First-principles data

Experiment gives unstrained PbO (massicot, Pbcm) a refractive index of 2.51 (at 589 nm). beta-PbO (Pbcm) (uniaxial [010] strain of -1%) was studied in DD-RSH-CAM, where its onset of the high-absorption region (α ≥ 10/μm) equals 3.809 eV, its reflectance at 589 nm equals 18.73 %, its 589 nm refractive index equals 2.526, its imaginary refractive index (589 nm) equals 0.000, its 193 nm refractive index equals 1.990 and its imaginary refractive index (193 nm) equals 1.655.
Within PBEsol, trigonal I1 Ni1 O6 Rb1 (P312) (P = 4.5 GPa) is found to have a median energy of optical transitions of 3.715 eV.